Formula & Functional & Remark & Adsorption energy of the atom from vacuum, after it has incorporated into or reconstructed the surface [eV] \\
\hline
single copper atom on the (0001) face of magnesium & r2SCAN+rVV10 & this method missed its lab check on metal adatoms; one such structure, met by chance & -3.471 \\